DFT results

[PBEsol+DMFT at 600 K with a fixed double counting, paramagnetic] Sm2PtGe2 in C2/m (remark: 4f levels left out; 4f moments left out): paramagnetic DMFT band gap = 0.0 eV, m*/m_DFT from DMFT = 1.01, electronic specific heat coefficient γ per formula unit from dynamical mean-field theory = 8.6 mJ/(mol K²), instantaneous local moment (DFT+DMFT) = 0.948 Bohr magnetons, long-time local moment from DMFT = 0.04 Bohr magnetons
[r2SCAN+DMFT at 600 K with J = 0.2 eV, paramagnetic] Bi5Ru2O12 in C2/m, j: 0.2, double counting: following, bands: r2scan, kelvin: 600: paramagnetic DMFT band gap = 0.0 eV, m*/m_DFT from DMFT = 1.44, largest long-lived local moment along one axis in paramagnetic DMFT = 0.47 Bohr magnetons, largest unscreened (instantaneous) local moment along one axis within DMFT = 1.55 Bohr magnetons
[PBEsol+DMFT at 600 K with J = 0.2 eV and a fixed double counting, paramagnetic] Mn2FeB2 in P4/mbm, j: 0.2, double counting: fixed, bands: pbesol, kelvin: 600: paramagnetic DMFT band gap = 0.0 eV, m*/m_DFT from DMFT = 1.53, electronic specific heat coefficient γ per formula unit from dynamical mean-field theory = 33.9 mJ/(mol K²), largest long-lived local moment along one axis in paramagnetic DMFT = 0.44 Bohr magnetons, largest unscreened (instantaneous) local moment along one axis within DMFT = 1.70 Bohr magnetons
[PBEsol+DMFT at 600 K with a fixed double counting, paramagnetic] Sc6MgNi2 in Immm, orthorhombic: paramagnetic DMFT band gap = 0.0 eV, m*/m_DFT from DMFT = 1.02, electronic specific heat coefficient γ per formula unit from dynamical mean-field theory = 28.7 mJ/(mol K²), largest unscreened (instantaneous) local moment along one axis within DMFT = 1.00 Bohr magnetons, largest long-lived local moment along one axis in paramagnetic DMFT = 0.03 Bohr magnetons
[r2SCAN+DMFT at 600 K with a fixed double counting, paramagnetic] TmTiGe in P4/nmm, tetragonal (remark: 4f levels left out; 4f moments left out): paramagnetic DMFT band gap = 0.0 eV, m*/m_DFT from DMFT = 1.25, instantaneous local moment (DFT+DMFT) = 1.623 Bohr magnetons, long-time local moment from DMFT = 0.30 Bohr magnetons
[r2SCAN+DMFT at 600 K with a fixed double counting, paramagnetic] C15b Laves phase CaMgNi4: paramagnetic DMFT band gap = 0.0 eV, m*/m_DFT from DMFT = 1.47, electronic specific heat coefficient γ per formula unit from dynamical mean-field theory = 23.0 mJ/(mol K²), largest unscreened (instantaneous) local moment along one axis within DMFT = 0.94 Bohr magnetons, largest long-lived local moment along one axis in paramagnetic DMFT = 0.12 Bohr magnetons
[r2SCAN+DMFT at 600 K, paramagnetic] Ba2CuOsO6 in I4/m, tetragonal, double counting: following, kelvin: 600: paramagnetic DMFT band gap = 0.0 eV, largest long-lived local moment along one axis in paramagnetic DMFT = 0.86 Bohr magnetons, largest unscreened (instantaneous) local moment along one axis within DMFT = 0.96 Bohr magnetons
[PBEsol+DMFT at 600 K with a fixed double counting, paramagnetic] NiCrTiS4 in Imma, orthorhombic: paramagnetic DMFT band gap = 0.0 eV, largest unscreened (instantaneous) local moment along one axis within DMFT = 3.27 Bohr magnetons, largest long-lived local moment along one axis in paramagnetic DMFT = 3.01 Bohr magnetons
[PBEsol+DMFT at 600 K with a fixed double counting, paramagnetic] orthorhombic MnNiGe in Pnma: paramagnetic DMFT band gap = 0.0 eV, largest unscreened (instantaneous) local moment along one axis within DMFT = 3.38 Bohr magnetons, largest long-lived local moment along one axis in paramagnetic DMFT = 3.14 Bohr magnetons
[r2SCAN+DMFT at 600 K with a fixed double counting, paramagnetic] Cu3Ni4ZrO12 in Im-3, cubic, double counting: fixed, bands: r2scan, kelvin: 600: paramagnetic DMFT band gap = 0.0 eV, largest long-lived local moment along one axis in paramagnetic DMFT = 0.39 Bohr magnetons, largest unscreened (instantaneous) local moment along one axis within DMFT = 1.29 Bohr magnetons
[r2SCAN+DMFT at 600 K with a fixed double counting, paramagnetic] Ni3Rh4 in I4/mmm, tetragonal, double counting: fixed, kelvin: 600: paramagnetic DMFT band gap = 0.0 eV, m*/m_DFT from DMFT = 1.47
[r2SCAN+DMFT at 600 K with a fixed double counting, paramagnetic] B2 iron rhodium: paramagnetic DMFT band gap = 0.0 eV, largest unscreened (instantaneous) local moment along one axis within DMFT = 2.96 Bohr magnetons, largest long-lived local moment along one axis in paramagnetic DMFT = 2.79 Bohr magnetons